SnGeSSe (R3m), (11-20) face, t_film = 6.0 Å by PBE0@PBE => calculated E_gap 1.91 eV